Hf-substituted wurtzite AlN (cation-site fraction 6.25%) with compensating cation vacancies (cation-site fraction 2.08%), (0001) film at -1% biaxial strain, one quasi-random Al44Hf3N48 cell, lowest unconstrained path found for polarization reversal in 48 formula units / GGA-PBEsol (remark: not checked against measurements) / polarization switching barrier: 82.0 meV per formula unit
Eu-substituted polar orthorhombic HfO2 with Eu on 6.25% of cation sites and 1.56% of the O sites vacant to compensate it, stress-free, one quasi-random Hf30Eu2O63 cell, uniform polarization reversal through the tetragonal structure / GGA-PBEsol (remark: not checked against measurements; the tetragonal structure is distorted) / polarization switching barrier: 65.3 meV per formula unit / energy of the switched state relative to the initial state, with the dopant sites unchanged: 23.1 meV per formula unit / Ps = ΔP/2 along the c axis: 49.3 μC cm⁻²
polar orthorhombic (space group No. 29) Hf0.5Zr0.5O2 co-substituted with Al (3.12% of cation sites) and Gd (3.12% of cation sites) plus compensating O-site vacancies (1.56% of O sites), stress-free, one quasi-random Hf15Zr15AlGdO63 cell, uniform polarization reversal through the tetragonal structure / HSE06 on r2SCAN+rVV10 geometries (remark: not checked against measurements) / polarization switching barrier: 37.8 meV per formula unit
Gd-substituted polar orthorhombic Hf0.25Zr0.75O2 with Gd on 6.25% of cation sites and 1.56% of the O sites vacant to compensate it, stress-free, one quasi-random Zr23Hf7Gd2O63 cell, uniform polarization reversal with the polar and spacer layers swapping roles / GGA-PBEsol (remark: not checked against measurements) / polarization switching barrier: 36.9 meV per formula unit / energy of the switched state relative to the initial state, with the dopant sites unchanged: 17.1 meV per formula unit / Ps = ΔP/2 along the c axis: 48.4 μC cm⁻²